Computed values

- TiHf$_2$Se$_4$Te$_2$ (Cm, no. 8), freestanding sheet, 1-layer-thick film: rVV10 energy of formation -0.93 eV/atom